DFT results

PBE predicts that 1T-PdTe2 (at 6 gigapascals) has an electronic density of states near the Fermi level (within about 0.2 eV) of 0.463 states/eV per atom and an average electron speed at the Fermi level of 7.047 10⁵ m/s.

PBE predicts that BiS3 [R3m] has an electronic density of states near the Fermi level (within about 0.2 eV) of 0.529 states/eV per atom and an average electron speed at the Fermi level of 4.034 10⁵ m/s.

MS2 predicts that C54 TiSi2 [Fddd] (at 6 gigapascals) has an electronic density of states near the Fermi level (within about 0.2 eV) of 0.336 states/eV per atom.

LDA predicts that AuTlAsCl [P3m1] (at 3 gigapascals) has an electronic density of states near the Fermi level (within about 0.2 eV) of 0.644 states/eV per atom.

PBEsol predicts that HfZr2Nb2N5 [R3m] has an electronic density of states near the Fermi level (within about 0.2 eV) of 0.363 states/eV per atom.

PBE+D3(BJ) predicts that PtSeTe [P3m1] has an electronic density of states near the Fermi level (within about 0.2 eV) of 0.332 states/eV per atom, an average electron speed at the Fermi level of 5.393 10⁵ m/s, a Drude ħω_p (rms average over x, y and z) of 4.021 eV, a Drude ħω_p (ab-plane component) of 4.204 eV, a Drude plasma energy ħω_p along the c axis of 3.628 eV and a product of resistivity and electron mean free path, averaged over directions of 19.76 10⁻¹⁶ Ω m².

optB88-vdW predicts that costibite CoSbS [Pmn21] (-3% biaxial strain in the (100) plane) (remark: doubtful) has an electronic density of states near the Fermi level (within about 0.2 eV) of 0.101 states/eV per atom.

PBE gives TiVC2 [R-3m] an electronic density of states near the Fermi level (within about 0.2 eV) of 0.425 states/eV per atom and an average electron speed at the Fermi level of 4.022 10⁵ m/s.

SCAN gives PtInPb [Imma] (on the lattice of PtCdPb) an electronic density of states near the Fermi level (within about 0.2 eV) of 0.259 states/eV per atom.

PBEsol predicts that PtNi3 [Pmmm] has an electronic density of states near the Fermi level (within about 0.2 eV) of 1.572 states/eV per atom, an average electron speed at the Fermi level of 2.297 10⁵ m/s, a spin polarization P close to the Fermi level of -72.06 % and a largest local magnetic moment (spin contribution) of 0.696 μB.

PBEsol+SOC gives Zn3CTe [Pmmm] (at 4 gigapascals) an electronic density of states near the Fermi level (within about 0.2 eV) of 0.207 states/eV per atom.

PBE gives Ta2Nb3C5 [R-3m] ((0001) biaxial strain, ε = +0.5%) an electronic density of states near the Fermi level (within about 0.2 eV) of 0.376 states/eV per atom, a strain energy per atom of 0.928 meV atom⁻¹ and a mean biaxial stress (tension positive) of 2.933 GPa.